With r2SCAN, we obtain for a Fe(Ir) center (site 3 of 3) in Zr2Ir3Ni3 in Pmmm, No. 47 (8.33% Fe doping) an a-axis lattice constant of 3.876 Å, a lattice parameter b of 3.880 Å, a unit-cell parameter c of 7.602 Å, an average nearest-neighbor distance at the 12-coordinate dopant site of 2.728 Å and a ΔV/V (per-atom volumes) of -0.010 %. With r2SCAN, we obtain for rocksalt ScS a density of states N(E) averaged over approximately E_F ± 0.4 eV of 0.522 states/eV per atom. Calculations on CaLaZnIn(110) in F-43m, No. 216 (10.7 Å thick) with r2SCAN yield an electron work function of 3.3 eV. With PBEsol, we obtain for CdZnTe2 in P-4m2 a theoretical largest energy gap near the Fermi level of 0.841 eV and a theoretical energy separation between the highest filled and lowest empty states of 0.841 eV. With r2SCAN, we obtain for a Mg(Si) center in BaSi2 in P6/mmm, No. 191 (1 in every 24 substituted) (remark: doubtful: the cells may differ in a second way, such as a distortion that only some of them made, so their differences needn't come from the stated change) a substitutional energy of -0.3 eV. Calculations on TaPt2SSe5 in P3m1, No. 156 with r²SCAN+D3(BJ) yield an a-axis lattice constant of 3.614 Å and a unit-cell parameter c of 17.06 Å. With LDA, we obtain for a two-dimensional crystal of Ge8SeS3Te4 (remark: doubtful: it includes the strain energy of another functional's geometry) a mixing energy relative to isostructural Ge2SeTe and Ge2STe sheets of -0.596 meV per atom. Calculations on a sheet of MgTeMoO6 in P21212 (1 layer) with HSE06 yield a theoretical band-gap energy of 4.3 eV. Calculations on La4PdRh3 in Cm, No. 8 with LAK (remark: doubtful: it includes the strain energy of another functional's geometry) yield a ΔE_mix vs. Cmcm LaRh and Cmcm LaPd of -16.52 meV per atom. Calculations on Cs2TaI6(111) in Fm-3m, No. 225 (19.7 Å thick) with r2SCAN yield a density of states N(E) averaged over approximately E_F ± 0.2 eV of 1.116 states/eV per atom. Calculations on a Vac(V)^{×} center in HfZrVS6 in R3, No. 146 (36-atom host supercell, chemical potentials taken from the elemental phases) with r²SCAN+D3(BJ) yield a defect formation energy of 6.2 eV. Calculations on TlF3(010) in Pnma, No. 62 (10.6 Å thick) with HSE06 yield a conduction band minimum below the vacuum level of 7.6 eV. With r2SCAN, we obtain for a Sb(Si) center (site 1 of 2) in Hf5Si4 in P41212, No. 92 (1 in every 16 substituted) a density of states N(E) averaged over approximately E_F ± 0.4 eV of 0.461 states/eV per atom. Calculations on Zn2Sn2PBiSb2 in C2 with WC (remark: doubtful: it includes the strain energy of another functional's geometry) yield a ΔE_f of 0.0 eV/atom. Calculations on the (100) surface of SrCuGa2Al in I-4m2 (4.2 Å film) with HSE06 yield a theoretical band-gap energy of 0.0 eV. In experiments on undoped CaSnO3 (orthorhombic perovskite, Pnma), the band gap is 4.4 eV. Calculations on Nb substituting for Sn in CaSnO3 in Pnma (1 in 8) with r²SCAN+rVV10 yield a theoretical largest energy gap near the Fermi level of 3.378 eV and a theoretical energy separation between the highest filled and lowest empty states of 0.000 eV.